Fe$_{3}$Pt (#166) by r²SCAN → V$_{zz}$ at the Pt nucleus -10.8 ×10²¹ V/m², η of the EFG at Pt 0.00
Pd$_{12}$Cu$_{6}$Au (#148) by r²SCAN → V$_{zz}$ at the Au nucleus -1.61 ×10²¹ V/m², η of the EFG at Au 0.00
ZnO(10$\bar{1}$0)/HfCo$_{2}$ interface by r²SCAN → interface energy -1.04 J/m²
melt-quenched amorphous Sb$_{3}$Se$_{7}$ by r2SCAN with HSE06's shift → theoretical optical gap E$_{opt}$ from Tauc extrapolation 1.454 eV, index of refraction at 1550 nm 3.024
Ba$_{2}$CuIr$_{3}$O$_{12}$ (#2) by r2SCAN+U → magnetization M 0.0 Bohr magnetons per atom
CsRbIrF$_{6}$ (#149) by r²SCAN → V$_{zz}$ at the Ir nucleus 45.6 ×10²¹ V/m², η of the EFG at Ir 0.00, magnitude of e²qQ/h at the Ir site 900 MHz, max. NQR freq. (Ir) 450 MHz
NbO(AsO$_{4}$) (#85), point defect W$_{\mathrm{Nb}}$ by r2SCAN with HSE06 band edges (remark: further charges may be stable) → transition level ε(+1/-1) measured from the VBM 3.71 eV, transition level ε(+1/-1) measured down from the CBM 1.13 eV
Zr$_{2}$NbMn$_{9}$ (#166) by r2SCAN + SOC → magneto-crystalline anisotropy energy density K$_{MCA}$ 0.39 MJ/m³, MCA energy 0.051 meV per magnetic atom